Computed values

Ta2CN in P-6m2, no. 187, 3 + 3 superlattice; PBE; density 14.28 g/cc; mean nearest-neighbour (NN) spacing 2.234 angstrom; lattice parameter a 3.004 angstrom; c lattice constant 17.31 angstrom; average distance between N and its 6 nearest neighbours 2.260 angstrom; average distance between C and its 6 nearest neighbours 2.252 angstrom
WMoSe2S2 in P-6m2, 2 + 2 superlattice; PBE+D3(BJ); density 7.505 g/cc; mean nearest-neighbour (NN) spacing 2.469 angstrom; lattice parameter a 3.214 angstrom; c lattice constant 12.41 angstrom; average distance between S and its 3 nearest neighbours 2.414 angstrom; average distance between Se and its 3 nearest neighbours 2.525 angstrom
ZrC in P63mc; PBE; density 5.594 g/cc; mean nearest-neighbour (NN) spacing 2.224 angstrom; lattice parameter a 3.850 angstrom; c lattice constant 9.548 angstrom; average distance between Zr and its 4 nearest neighbours 2.234 angstrom [lab value: ZrC (cubic, Fm-3m): density = 6.73 g/cm³ (293 K)]
ordered In0.25Ga0.5Al0.25As0.5P0.5 in Pm, no. 6, 3 + 3 superlattice; PBEsol; density 4.500 g/cc; mean nearest-neighbour (NN) spacing 2.422 angstrom; lattice parameter a 6.928 angstrom; unit-cell edge length b 4.006 angstrom; c lattice constant 19.67 angstrom; lattice angle β of the conventional cell 90.06 deg
ordered In0.75Ga0.25Te0.5Se0.25S0.25 in P3m1, no. 156, 3 + 3 superlattice; r²SCAN+D3(BJ); density 5.302 g/cc; mean nearest-neighbour (NN) spacing 2.657 angstrom; lattice parameter a 4.067 angstrom; c lattice constant 51.18 angstrom; average distance between Se and its 3 nearest neighbours 2.596 angstrom; average distance between S and its 3 nearest neighbours 2.549 angstrom
hcp Pt; PBEsol; density 21.50 g/cc; mean nearest-neighbour (NN) spacing 2.724 angstrom; lattice parameter a 2.724 angstrom; c lattice constant 4.691 angstrom; average distance between Pt and its 12 nearest neighbours 2.774 angstrom [lab value: Pt (native platinum, Fm-3m): density = 21.45 g/cm³]
CrSiMo2N4 in P-3m1, 2 + 2 superlattice; PBEsol; density 7.674 g/cc; mean nearest-neighbour (NN) spacing 2.036 angstrom; lattice parameter a 2.731 angstrom; c lattice constant 21.98 angstrom; average distance between Cr and its 6 nearest neighbours 2.015 angstrom; average distance between Si and its 6 nearest neighbours 1.981 angstrom
ordered Ta0.5Nb0.5Sb2 in P2/c, no. 13, 2 + 2 superlattice; PBEsol; density 9.504 g/cc; mean nearest-neighbour (NN) spacing 2.838 angstrom; lattice parameter a 8.297 angstrom; unit-cell edge length b 7.256 angstrom; c lattice constant 10.23 angstrom; lattice angle β of the conventional cell 120.3 deg
ordered Al0.5Ga0.5N in P3m1, no. 156, 4 + 4 superlattice; PBE; density 4.625 g/cc; mean nearest-neighbour (NN) spacing 1.926 angstrom; lattice parameter a 3.173 angstrom; c lattice constant 20.54 angstrom; average distance between Ga and its 4 nearest neighbours 1.956 angstrom; average distance between Al and its 4 nearest neighbours 1.919 angstrom
CrMo in Cmme, no. 67, 2 + 2 superlattice; PBEsol; density 9.185 g/cc; mean nearest-neighbour (NN) spacing 2.476 angstrom; lattice parameter a 3.006 angstrom; unit-cell edge length b 4.272 angstrom; c lattice constant 8.331 angstrom; average distance between Cr and its 8 nearest neighbours 2.544 angstrom
ordered Hf0.25Zr0.75C in Cmmm, no. 65; r²SCAN; density 8.034 g/cc; mean nearest-neighbour (NN) spacing 2.340 angstrom; lattice parameter a 6.637 angstrom; unit-cell edge length b 9.387 angstrom; c lattice constant 3.319 angstrom; average distance between C and its 6 nearest neighbours 2.347 angstrom
In4P2SbAs in P-4m2, 2 + 2 superlattice; r²SCAN; density 5.207 g/cc; mean nearest-neighbour (NN) spacing 2.621 angstrom; lattice parameter a 4.327 angstrom; c lattice constant 24.45 angstrom; average distance between As and its 4 nearest neighbours 2.642 angstrom; average distance between Sb and its 4 nearest neighbours 2.778 angstrom